DFT results

Task: estimate the HSEsol result for PtNi2Si4 (space group R-3m).
Answer: elastic constant C33 422.4 GPa, elastic constant C44 93.06 GPa, Poisson's ratio (Hill average) 0.330, longitudinal speed of sound in a polycrystal 6.219 km/s, transverse speed of sound in a polycrystal 3.133 km/s and elastic Debye temperature 442.4 K

Q: What does HISS give for Sn2CSi5 (space group P-42m)?
A: The elastic constant C33 is 175.2 GPa, the elastic constant C44 is 79.91 GPa, the Poisson's ratio (Hill average) is 0.232, the Vickers hardness (empirical estimate) is 9.801 GPa, the longitudinal speed of sound in a polycrystal is 6.750 km/s and the transverse speed of sound in a polycrystal is 3.990 km/s.

Task: estimate the PBEsol result for ZrRh2 (space group P63/mmc).
Answer: elastic constant C33 374.5 GPa, elastic constant C44 38.98 GPa, Drude plasma energy (mean over directions) 3.584 eV, Drude plasma energy (in the basal plane) 3.151 eV, Drude plasma energy (along c) 4.322 eV and resistivity times mean free path, ρλ (mean over directions) 16.10 10⁻¹⁶ Ω m²

Task: estimate the PBEsol result for Zr4NiSi (space group I422).
Answer: elastic constant C33 118.2 GPa, elastic constant C44 45.06 GPa, Drude plasma energy (mean over directions) 2.900 eV, Drude plasma energy (in the basal plane) 2.582 eV, Drude plasma energy (along c) 3.451 eV and resistivity times mean free path, ρλ (mean over directions) 13.99 10⁻¹⁶ Ω m²

Task: estimate the PBEsol result for SrMgAu2Si2 (space group P-3m1).
Answer: elastic constant C33 87.64 GPa, elastic constant C44 33.83 GPa, Drude plasma energy (mean over directions) 4.649 eV, Drude plasma energy (in the basal plane) 4.867 eV, Drude plasma energy (along c) 4.181 eV and resistivity times mean free path, ρλ (mean over directions) 16.25 10⁻¹⁶ Ω m²

Q: What does HSE06 give for Ca2PtInN (space group P4/mmm)?
A: The elastic constant C33 is 167.1 GPa, the elastic constant C44 is 51.73 GPa, the Poisson's ratio (Hill average) is 0.288, the longitudinal speed of sound in a polycrystal is 4.300 km/s, the transverse speed of sound in a polycrystal is 2.346 km/s and the elastic Debye temperature is 288.2 K.

Task: estimate the PBEsol result for SrMgSn3 (space group I-4m2).
Answer: elastic constant C33 68.66 GPa, elastic constant C44 5.18 GPa, Poisson's ratio (Hill average) 0.413, longitudinal speed of sound in a polycrystal 3.056 km/s, transverse speed of sound in a polycrystal 1.174 km/s and elastic Debye temperature 129.2 K

Q: What does HSE12s give for CaLa2AlO (space group P4/mmm)?
A: The elastic constant C33 is 102.5 GPa, the elastic constant C44 is 51.73 GPa, the Poisson's ratio (Hill average) is 0.232, the longitudinal speed of sound in a polycrystal is 5.051 km/s, the transverse speed of sound in a polycrystal is 2.986 km/s and the elastic Debye temperature is 338.7 K.

Q: What does PBEsol give for BeCdGeS4 (space group I-4)?
A: The elastic constant C33 is 65.86 GPa, the elastic constant C44 is 37.98 GPa, the highest zone-centre vibration of the computed cell is 552.0 cm⁻¹, the Poisson's ratio (Hill average) is 0.276, the longitudinal speed of sound in a polycrystal is 4.743 km/s and the transverse speed of sound in a polycrystal is 2.639 km/s.

Q: What does rev-vdW-DF2 give for Nb2SnSe6 (space group P-3m1)?
A: The elastic constant C33 is 41.62 GPa, the elastic constant C44 is 12.42 GPa and the Poisson's ratio (Hill average) is 0.238.

Q: What does PBEsol give for BaTa2As2O11 (space group R-3m)?
A: The elastic constant C33 is 96.93 GPa, the elastic constant C44 is 45.40 GPa, the Poisson's ratio (Hill average) is 0.253, the longitudinal speed of sound in a polycrystal is 5.093 km/s, the transverse speed of sound in a polycrystal is 2.929 km/s and the elastic Debye temperature is 388.7 K.

Q: What does HSE06 give for ZrCo2P2 (space group P-3m1)?
A: The elastic constant C33 is 322.1 GPa, the elastic constant C44 is 116.0 GPa, the Poisson's ratio (Hill average) is 0.297, the longitudinal speed of sound in a polycrystal is 6.995 km/s, the transverse speed of sound in a polycrystal is 3.760 km/s and the elastic Debye temperature is 523.4 K.